Crystal; Space group; Case; Functional; Remark; Result
a shorted capacitor of wurtzite Al0.67Sc0.33N (0001) on Mo(110) and under Ti-ended TiN(111); -; 8 cation planes thick, ordered alloy with zigzag chains of the rarer cation, bcc Mo and rock-salt TiN strained to fit the film, abrupt single-domain model, polarized toward the top interface; TASK on r2SCAN+rVV10 geometries; "not checked against measurements; the top electrode is strained by up to 5.6%"; electric field in the film perpendicular to the interfaces (positive in the polarisation direction) 4.0 MV/cm
porous organosilicate glass (SiCOH) with a CH3:Si ratio of 2:3 (Si₂₇C₁₈O₄₅H₅₄ model); -; reaction Si-CH3 + CH3OH → Si-OCH3 + CH4 of one molecule with one Si-CH3 bond, product state for one representative 1.84 Å Si–C bond, attacked Si initially coordinated by 3 O and 1 C, leaving C by 3 H and 1 Si at 111°, 111° and 111° to that bond; r2SCAN+rVV10; the glass is a bond-switching model; "Bader effective charge of the Si being attacked 3.26 e; AIM charge on the oxygen atom from the reactant molecule -1.39 e"
Ti₃SiC₂ (titanium silicon carbide); P6₃/mmc, No. 194; Hᵢ diffusion, quantum tunneling not included, direction of highest diffusivity, lying in the (001) plane, H₂ pressure of 1 bar, extrapolated from the dilute limit neglecting compound formation; r2SCAN+rVV10 + harmonic transition-state theory on rescaled r2SCAN geometries and vibrations; not checked against measurements; "log₁₀ of the permeability Φ (atoms m⁻¹ s⁻¹) at 100 °C 9.3; log₁₀ of the permeability Φ (atoms m⁻¹ s⁻¹) at 400 °C 13.6; log₁₀ of the permeability Φ (atoms m⁻¹ s⁻¹) at 800 °C 15.7"
amorphous indium-gallium oxide (1:2 In:Ga); -; O atom (neighbours Ga at 1.84 Å (which has 5 O), Ga at 1.90 Å (5 O), In at 2.12 Å (6 O)), quenched structure 4, no defects; r2SCAN ΔSCF; "not checked against measurements; a learned potential made the glass"; E_B(O 1s) − ⟨E_B(O 1s, defect-free film)⟩ -0.26 eV
single-silanol-terminated (101) surface of α-cristobalite SiO₂ with a hydroxyl density of 4.9 nm⁻²; -; "etch step (*O)2GeF2 + HF(g) + H2O(g) → (*O)GeF3 + *OH + H2O(g) (HF breaking the Ge-O back bond, with H2O as the proton's relay; once the site has reacted with 1 HF; Ge in place of the reacting Si atom), 1.63 nm² supercell"; rev-vdW-DF2//r2SCAN+rVV10; "r2SCAN+rVV10 missed its lab check on barriers; the saddle may be that of another motion"; "E_act (adsorbed reactants → TS) 0.91 eV; ΔE‡ measured from the separated reactants -0.53 eV; reverse barrier from an intermediate 0.50 eV; effective activation energy E_a,eff (largest rise from any state to any subsequent state, desorption included) 1.14 eV"
RuCl₄ + SiH(CH₃)₃ → RuHCl₃ + SiCl(CH₃)₃ (gas-phase ligand exchange); -; -; ωB97X-D3(BJ); a ground state's spin is unsure; "length of the newly formed Ru–H bond in the first product 1.52 angstrom; Ru–H Mayer bond order in the first product (new bond) 0.95; charge on Ru in the first product from Hirshfeld population analysis 0.44 e"
amorphous Al2O3 between Mo(110) electrodes with 6.2 more O per nm²; -; "Mo atom (bonded to 1 C at 2.18 Å, 1 O at 2.47 Å and 6 Mo at 2.54 to 3.19 Å; bonded to the added C; in the electrode's outer plane) at interstitial C (in the electrode's outer plane) in a stack"; r2SCAN meta-GGA; "one small model of the interface; the stack has a lower, rebuilt form; includes a wider rearrangement of the stack"; Mo Bader charge (ground state) 0.40 e
Nb₂N (diniobium nitride); P-31m, No. 162; dissolved Pd, element-rich limits at μ_i = μ_i(pure element) or where a vacancy formation energy reaches zero, other compounds neglected; optB86b-vdW on r2SCAN geometries; "not checked against measurements; a lower, disordered structure isn't counted; this route is in doubt"; "equilibrium activation energy for diffusion by the interstitial mechanism, relative to its most stable site (Nb-rich limit) 3.83 eV; equilibrium activation energy for diffusion by the interstitial mechanism, relative to its most stable site (N-rich limit) 5.41 eV"
Ru(0001)/a-SiO₂/Ru(0001) (+1.1 O/nm²); -; "O atom (bonded to 1 Si at 1.62 Å and 1 Ru at 1.98 Å with an angle of 117°; 3.2 Å from the defect's centre; 1.9 Å into the amorphous SiO2 from the electrode's outer plane) at Si on Ru's site (in the electrode's outer plane) in a stack"; LAK ΔSCF on r2SCAN geometries; "atoms' shifts narrowly missed their lab check; one small model of the interface; the oxide's binding energies are probably too high"; O 1s BE (vs. E_F, calibrated to one measured line) 529.40 eV
zeta-niobium pentoxide; -; Fe dopant on a Nb site (Fe(Nb)); HSE06 hybrid DFT; this charge state isn't settled; "nearest-neighbor Fe-O distance (charge state +7) 1.79 angstrom; distance of the Fe atom from the lattice site, charge +7 1.37 angstrom; nearest-neighbor Fe-O distance (charge state +5) 1.80 angstrom; distance of the Fe atom from the lattice site, charge +5 1.02 angstrom; nearest-neighbor Fe-O distance (charge state -2) 1.88 angstrom; distance of the Fe atom from the lattice site, charge -2 0.06 angstrom"
Cl-terminated Si(100)-(2×1) (one Cl per dimer atom); -; "C atom (in CH3; bonded to 3 H, and to Si of the surface) of reacted AlMeCl2 (split into AlCl3 (with Cl from the slab, with no bond to the surface) and CH3 (on Si)), areal coverage of 0.85 per square nanometer"; r2SCAN on r2SCAN+rVV10 geometries; other products may be lower; "C Bader charge (ground state) -0.81 e; QTAIM charge of C in the presence of the core hole, including the hole's charge -1.48 e; adsorbate's uptake of Bader electrons in response to core ionisation (overstates the charge transfer) 0.30"
Li₂Sn₅; P4/mbm, No. 127; r2SCAN-relaxed structure; DFT (PBEsol); -; mean Fermi velocity v_F 12.1 ×10⁵ m/s